Computed values

With rMS-RPBEl, we obtain for tetragonal Pd10Au2SbAs [#139] (remark: doubtful: it includes the strain energy of another functional's geometry) an energy of mixing from Pd5AuAs and Pd5AuSb in the P4/mmm structure of 8.915 meV/atom.